DFT results

| compound | case | method | remark | frequency of the soft mode polarized along a [cm-1] | wavenumber of the soft transverse optical phonon polarised along b [cm-1] | soft phonon frequency for polarization along c [cm-1] | fractional soft-mode contribution to ε_ion along a | soft-mode fraction of the ionic dielectric constant along b | c-axis soft-mode contribution normalized to the c-axis ionic dielectric constant |
|---|---|---|---|---|---|---|---|---|---|
| perovskite polymorph of SrTiO3 | (111) film at +3% biaxial strain, space group Cc, pseudocubic axes a ≤ b ≤ c | DFT-PBEsol | the same calculation in r2SCAN+rVV10 missed its lab check; the cell is polar, so this may be a frozen ferroelectric's response; r2SCAN+rVV10 missed a lab check of how strain shifts anatase's soft mode; omits the quantum motion that keeps real SrTiO3 non-polar | 47 | 54 | 54 | 0.12 | 0.31 | 0.32 |
| perovskite polymorph of SrZrO3 | (110) film at +2% biaxial strain, space group Pnma, pseudocubic axes a ≤ b | DFT-PBEsol | the same calculation in r2SCAN+rVV10 missed its lab check; r2SCAN+rVV10 missed a lab check of how strain shifts anatase's soft mode | 133 | 133 | 104 | 0.11 | 0.11 | 0.52 |
| CaTiO3 (perovskite, 8 f.u. cell, 4 Y in place of Ca, 4 Al in place of Ti) | one quasi-random cell, stress-free, space group P1, pseudocubic axes a ≤ b ≤ c | DFT-PBEsol | the same calculation in r2SCAN+rVV10 missed its lab check; the perovskite cell's tilts and polarity may come from its cation order; the cell is polar, so this may be a frozen ferroelectric's response | 190 | 173 | 179 | 0.29 | 0.13 | 0.13 |
| 8-formula-unit perovskite SrTiO3 cell containing 1 In in place of Ti and 1 H on interstitial sites | lowest arrangement found, stress-free, space group P1, pseudocubic axes a ≤ b ≤ c | r2SCAN+rVV10 | this method missed its lab check; the cell is polar, so this may be a frozen ferroelectric's response; omits the quantum motion that keeps real SrTiO3 non-polar | 124 | 87 | 271 | 0.13 | 0.22 | 0.27 |
| Ruddlesden-Popper Sr2TiO4 with 1 K for Sr and 1 Ta for Ti in 4 formula units | lowest arrangement found, stress-free, space group Pmm2, the ideal Ruddlesden-Popper cell's axes a ≤ b | r2SCAN+rVV10 | this method missed its lab check | 116 | 116 | 240 | 0.24 | 0.24 | 0.11 |
| rutile TiO2 with 1 Ge for Ti in 8 formula units | (110) film clamped to the lattice of IrO2, space group Cm, the ideal rutile cell's axes a ≤ b | r2SCAN+rVV10 | this method missed its lab check; for one orientation of the dopants; the cell is polar, so this may be a frozen ferroelectric's response; r2SCAN+rVV10 missed a lab check of how strain shifts anatase's soft mode; undoped rutile TiO2 comes out much too soft | 113 | 113 | 62 | 0.19 | 0.19 | 0.56 |
| MgO in the B1 (NaCl) phase | (001) film at 0% biaxial strain, space group Fm-3m, pseudocubic axes a ≤ b | r2SCAN+rVV10 | this method missed its lab check; r2SCAN+rVV10 missed a lab check of how strain shifts anatase's soft mode | 412 | 412 | 412 | 1 | 1 | 1 |
| rutile-type TiO2 with 1 substitutional Gd on the Ti sublattice and 1 interstitial H per 8-formula-unit cell | lowest arrangement found, stress-free, space group P1, the ideal rutile cell's axes a ≤ b | DFT (LDA) | the same calculation in r2SCAN+rVV10 missed its lab check; the cell is polar, so this may be a frozen ferroelectric's response; undoped rutile TiO2 comes out much too soft | 197 | 197 | 111 | 0.15 | 0.19 | 0.30 |
| anatase TiO2 co-doped with 1 Al and 1 P on Ti sites per 16 formula units | lowest arrangement found, stress-free, space group P1, the ideal anatase cell's axes a ≤ b | DFT (LDA) | the same calculation in r2SCAN+rVV10 missed its lab check; the cell is polar, so this may be a frozen ferroelectric's response; one mode may be slightly unstable | 449 | 252 | 355 | 0.14 | 0.28 | 0.34 |
| Ge-doped rutile TiO2 (1 Ge replacing Ti in 16 formula units) | stress-free, space group Fmmm, the ideal rutile cell's axes a ≤ b | r2SCAN+rVV10 | this method missed its lab check; undoped rutile TiO2 comes out much too soft | 95 | 95 | 76 | 0.22 | 0.22 | 0.20 |
| TiO2:Al,Sb (rutile, 4 Al_Ti + 4 Sb_Ti in 8 f.u.) | lowest arrangement found, stress-free, space group P-421m, the ideal rutile cell's axes a ≤ b | DFT-PBEsol | the same calculation in r2SCAN+rVV10 missed its lab check; undoped rutile TiO2 comes out much too soft | 239 | 239 | 507 | 0.13 | 0.13 | 0.89 |
| perovskite BaTiO3 with 2 Zr for Ti in 8 formula units | one quasi-random cell, stress-free, space group Cm, pseudocubic axes a ≤ b ≤ c | DFT (LDA) | the same calculation in r2SCAN+rVV10 missed its lab check; the cell is polar, so this may be a frozen ferroelectric's response | 145 | 145 | 162 | 0.16 | 0.16 | 0.18 |